Simulation summary

ferroelectric orthorhombic hafnium oxide, carbon–hydrogen complex (C_{O}–H_{i}), C1-symmetric defect at the 4-fold O site, q = -3 by HSE06 at r2SCAN's lattice → mean distance from H to 2 Hf neighbours (for the defect's H) 2.000 Å, mean distance from C to 4 Hf neighbours (for the defect's C) 2.102 Å